Simulation summary

crystal	symmetry	system	method	remark	result
hexagonal NiPdAs	P-62m	r2SCAN-relaxed structure	LAK	-	resistivity–mean free path product for transport along a, constant-λ approximation 14.3 ×10⁻¹⁶ Ω m²; ρλ along the c axis at constant λ 11.6 ×10⁻¹⁶ Ω m²; ratio λ/⟨σ⟩ of mean free path to direction-averaged conductivity (constant λ) 13.2 ×10⁻¹⁶ Ω m²
W3NiB3	Cmcm	r2SCAN structure, axes a < b < c	LAK	-	resistivity–mean free path product for transport along a, constant-λ approximation 16.2 ×10⁻¹⁶ Ω m²; resistivity–mean free path product for transport along b, constant-λ approximation 13.1 ×10⁻¹⁶ Ω m²; ρλ along the c axis at constant λ 15.2 ×10⁻¹⁶ Ω m²; ratio λ/⟨σ⟩ of mean free path to direction-averaged conductivity (constant λ) 14.7 ×10⁻¹⁶ Ω m²
tetragonal YRu₂Ge₂	I4/mmm	r2SCAN-relaxed structure	r²SCAN	-	resistivity–mean free path product for transport along a, constant-λ approximation 19.2 ×10⁻¹⁶ Ω m²; ρλ along the c axis at constant λ 10.8 ×10⁻¹⁶ Ω m²; ratio λ/⟨σ⟩ of mean free path to direction-averaged conductivity (constant λ) 15.2 ×10⁻¹⁶ Ω m²
tetragonal YAu₂	I4/mmm	r2SCAN-relaxed structure	r²SCAN	-	resistivity–mean free path product for transport along a, constant-λ approximation 17.2 ×10⁻¹⁶ Ω m²; ρλ along the c axis at constant λ 13.8 ×10⁻¹⁶ Ω m²; ratio λ/⟨σ⟩ of mean free path to direction-averaged conductivity (constant λ) 15.9 ×10⁻¹⁶ Ω m²
PtBi2	Pbca	r2SCAN structure, axes a < b < c	r2SCAN + SOC	without dispersion, so weakly bound layers or chains may lie too far apart	resistivity–mean free path product for transport along a, constant-λ approximation 86.4 ×10⁻¹⁶ Ω m²; resistivity–mean free path product for transport along b, constant-λ approximation 55.2 ×10⁻¹⁶ Ω m²; ρλ along the c axis at constant λ 86.6 ×10⁻¹⁶ Ω m²; ratio λ/⟨σ⟩ of mean free path to direction-averaged conductivity (constant λ) 72.7 ×10⁻¹⁶ Ω m²
Heusler Cu2ZrAl	Fm-3m	-	r2SCAN + SOC	not checked against measurements	ρλ at constant λ 12.3 ×10⁻¹⁶ Ω m²
orthorhombic V₃CP	Cmcm	structure optimized with r2SCAN, axes chosen so that b > c > a	HSE	-	resistivity–mean free path product for transport along a, constant-λ approximation 11.3 ×10⁻¹⁶ Ω m²; resistivity–mean free path product for transport along b, constant-λ approximation 25.1 ×10⁻¹⁶ Ω m²; ρλ along the c axis at constant λ 8.86 ×10⁻¹⁶ Ω m²; ratio λ/⟨σ⟩ of mean free path to direction-averaged conductivity (constant λ) 12.5 ×10⁻¹⁶ Ω m²
cubic Sc₃GaC	Pm-3m	r2SCAN-relaxed structure	HSE	its Fermi surface is small, so slight doping could change this greatly	ρλ at constant λ 236 ×10⁻¹⁶ Ω m²
ε-Cu₃Sn	Pmmn	with lattice parameters ordered a < b	GGA-PBEsol	not checked against measurements	resistivity–mean free path product for transport along a, constant-λ approximation 9.37 ×10⁻¹⁶ Ω m²; resistivity–mean free path product for transport along b, constant-λ approximation 9.31 ×10⁻¹⁶ Ω m²; ρλ along the c axis at constant λ 10.2 ×10⁻¹⁶ Ω m²; direction-averaged ρ₀λ product (constant mean free path approximation) 9.60 ×10⁻¹⁶ Ω m²
orthorhombic LaCuGe₂	Cmcm	geometry optimized at the r²SCAN level, axis convention c < a < b	r2SCAN + SOC	-	resistivity–mean free path product for transport along a, constant-λ approximation 20.5 ×10⁻¹⁶ Ω m²; resistivity–mean free path product for transport along b, constant-λ approximation 41.5 ×10⁻¹⁶ Ω m²; ρλ along the c axis at constant λ 23.3 ×10⁻¹⁶ Ω m²; ratio λ/⟨σ⟩ of mean free path to direction-averaged conductivity (constant λ) 25.9 ×10⁻¹⁶ Ω m²
orthorhombic CaPdCd₂	Pnma	geometry optimized at the r²SCAN level, axis convention c < a < b	r²SCAN	-	resistivity–mean free path product for transport along a, constant-λ approximation 16.7 ×10⁻¹⁶ Ω m²; resistivity–mean free path product for transport along b, constant-λ approximation 13.7 ×10⁻¹⁶ Ω m²; ρλ along the c axis at constant λ 19.3 ×10⁻¹⁶ Ω m²; ratio λ/⟨σ⟩ of mean free path to direction-averaged conductivity (constant λ) 16.2 ×10⁻¹⁶ Ω m²
tetragonal LuNi₄As₂	P4₂/mnm	r2SCAN-relaxed structure	r2SCAN + SOC	-	resistivity–mean free path product for transport along a, constant-λ approximation 24.7 ×10⁻¹⁶ Ω m²; ρλ along the c axis at constant λ 11.2 ×10⁻¹⁶ Ω m²; ratio λ/⟨σ⟩ of mean free path to direction-averaged conductivity (constant λ) 17.6 ×10⁻¹⁶ Ω m²
rhombohedral KCu₄As₂	R-3m	r2SCAN-relaxed structure	r2SCAN + SOC	-	resistivity–mean free path product for transport along a, constant-λ approximation 14.1 ×10⁻¹⁶ Ω m²; ρλ along the c axis at constant λ 1560 ×10⁻¹⁶ Ω m²; ratio λ/⟨σ⟩ of mean free path to direction-averaged conductivity (constant λ) 21.1 ×10⁻¹⁶ Ω m²
orthorhombic NaHg	Cmcm	geometry optimized at the r²SCAN level, axis convention c < a < b	HSE	-	resistivity–mean free path product for transport along a, constant-λ approximation 15.5 ×10⁻¹⁶ Ω m²; resistivity–mean free path product for transport along b, constant-λ approximation 32.6 ×10⁻¹⁶ Ω m²; ρλ along the c axis at constant λ 14.1 ×10⁻¹⁶ Ω m²; ratio λ/⟨σ⟩ of mean free path to direction-averaged conductivity (constant λ) 18.0 ×10⁻¹⁶ Ω m²
hexagonal SnNb₃S₆	P6₃22	r2SCAN-relaxed structure	GGA-PBEsol	-	resistivity–mean free path product for transport along a, constant-λ approximation 25.6 ×10⁻¹⁶ Ω m²; ρλ along the c axis at constant λ 280 ×10⁻¹⁶ Ω m²; ratio λ/⟨σ⟩ of mean free path to direction-averaged conductivity (constant λ) 36.7 ×10⁻¹⁶ Ω m²
Fe3Al2Si4	Cmcm	r2SCAN structure, axes a < c < b	LAK	-	resistivity–mean free path product for transport along a, constant-λ approximation 9.69 ×10⁻¹⁶ Ω m²; resistivity–mean free path product for transport along b, constant-λ approximation 227 ×10⁻¹⁶ Ω m²; ρλ along the c axis at constant λ 226 ×10⁻¹⁶ Ω m²; ratio λ/⟨σ⟩ of mean free path to direction-averaged conductivity (constant λ) 26.8 ×10⁻¹⁶ Ω m²
B2 YMg	-	r2SCAN-relaxed structure	r²SCAN	-	ρλ at constant λ 12.0 ×10⁻¹⁶ Ω m²
L12-ordered CuAu₃	-	-	r²SCAN	not checked against measurements	ρλ at constant λ 10.3 ×10⁻¹⁶ Ω m²
Au3Cd5	I4/mcm	r2SCAN structure	r²SCAN	-	resistivity–mean free path product for transport along a, constant-λ approximation 23.5 ×10⁻¹⁶ Ω m²; ρλ along the c axis at constant λ 21.0 ×10⁻¹⁶ Ω m²; ratio λ/⟨σ⟩ of mean free path to direction-averaged conductivity (constant λ) 22.6 ×10⁻¹⁶ Ω m²
tetragonal CuAuSn	I4/mmm	r2SCAN-relaxed structure	r2SCAN + SOC	-	resistivity–mean free path product for transport along a, constant-λ approximation 9.55 ×10⁻¹⁶ Ω m²; ρλ along the c axis at constant λ 16.6 ×10⁻¹⁶ Ω m²; ratio λ/⟨σ⟩ of mean free path to direction-averaged conductivity (constant λ) 11.1 ×10⁻¹⁶ Ω m²
211 MAX phase vanadium aluminum carbide	-	-	r2SCAN + SOC	not checked against measurements	resistivity–mean free path product for transport along a, constant-λ approximation 8.83 ×10⁻¹⁶ Ω m²; ρλ along the c axis at constant λ 31.9 ×10⁻¹⁶ Ω m²; direction-averaged ρ₀λ product (constant mean free path approximation) 11.6 ×10⁻¹⁶ Ω m²
AlB2-type BaGa₂	-	r2SCAN-relaxed structure	r2SCAN + SOC	-	resistivity–mean free path product for transport along a, constant-λ approximation 20.3 ×10⁻¹⁶ Ω m²; ρλ along the c axis at constant λ 69.7 ×10⁻¹⁶ Ω m²; ratio λ/⟨σ⟩ of mean free path to direction-averaged conductivity (constant λ) 26.6 ×10⁻¹⁶ Ω m²
PdBe5	F-43m	r2SCAN structure	HSE	-	ρλ at constant λ 25.9 ×10⁻¹⁶ Ω m²
orthorhombic ScNiGe	Pnma	r2SCAN cell and atomic positions, with c > a > b	HSE	-	resistivity–mean free path product for transport along a, constant-λ approximation 18.8 ×10⁻¹⁶ Ω m²; resistivity–mean free path product for transport along b, constant-λ approximation 10.5 ×10⁻¹⁶ Ω m²; ρλ along the c axis at constant λ 29.5 ×10⁻¹⁶ Ω m²; ratio λ/⟨σ⟩ of mean free path to direction-averaged conductivity (constant λ) 16.5 ×10⁻¹⁶ Ω m²